First-principles data

r²SCAN gives hexagonal V4NiGeC2 [P-6m2, No. 187] a formation energy per atom of -0.43 eV atom⁻¹. r2SCAN+rVV10 predicts that RbLuCdSe3 [Cmcm] has a formation energy per atom of -1.53 eV atom⁻¹. r²SCAN gives trigonal Ca2Au2SbAs [P3m1, No. 156] a formation energy per atom of -0.94 eV atom⁻¹. r²SCAN predicts that rhombohedral Cs2SrP2O6 [R-3m, No. 166] has a formation energy per atom of -2.63 eV atom⁻¹. r2SCAN+rVV10 gives orthorhombic Ag2AlGeTe4 [Pmn21, No. 31] a formation energy per atom of -0.16 eV atom⁻¹. r²SCAN gives Cs3RbCd2F9 [P-3m1] a formation energy per atom of -2.60 eV atom⁻¹. r²SCAN gives orthorhombic CaSc2S4 [Cmcm, No. 63] a formation energy per atom of -2.27 eV atom⁻¹. r²SCAN gives monoclinic Co2Pd2Pt3 [C2/m, No. 12] a formation energy per atom of -0.09 eV atom⁻¹. r2SCAN+rVV10 predicts that rhombohedral Sn2PTe [R-3m, No. 166] has a formation energy per atom of -0.11 eV atom⁻¹. r²SCAN predicts that Rb2PaTaO6 [P4mm] has a formation energy per atom of -3.09 eV atom⁻¹. r²SCAN predicts that monoclinic Ba4GeSb [C2/c, No. 15] has a formation energy per atom of -0.81 eV atom⁻¹. r2SCAN+rVV10 predicts that NaBaYBr6 [P-31c] has a formation energy per atom of -2.16 eV atom⁻¹.